Computed values

According to r2SCAN+rVV10, a bilayer of ZrSSe (S-Zr-Se from the bottom) on ZrSSe (Se-Zr-S from the bottom) with its upper layer shifted 5/6 of the cell's long diagonal from AcB BaC stacking (sites lettered from the bottom, anions in capitals, AcB CbA is at 1/3) (remark: not checked against measurements) has an energy relative to AcB CbA stacking of 26.11 meV per unit cell and an interlayer spacing between the facing atomic planes of 3.324 Å. At the HSE06-D3(BJ) on r2SCAN+rVV10 geometries level, a bilayer of SnSSe (S-Sn-Se from the bottom) on SnSSe (Se-Sn-S from the bottom) midway between AcB CbA and AcB AcB stacking (stacking listed bottom to top, anions in uppercase) (remark: not checked against measurements; sensitive to the layer spacing, which this method didn't relax) shows an energy relative to AcB CbA stacking of 15.67 meV per unit cell.